crystal  case  functional  surface deformation energy [eV]  adsorbate deformation energy [eV]  interaction energy of the deformed adsorbate and surface [eV]  E_ads,nl (nonlocal dispersion part of the adsorption energy) [eV]  ΔZPE of adsorption [eV]  highest-frequency harmonic mode of the adsorbate [cm⁻¹]
O3 adsorbed on hydroxylated monoclinic HfO2(001), with 7.6 bridging OH per nm²  coverage 0.95 per nm², intact  r²SCAN+rVV10  0.15  0.14  -1.01  -0.18  0.02  1193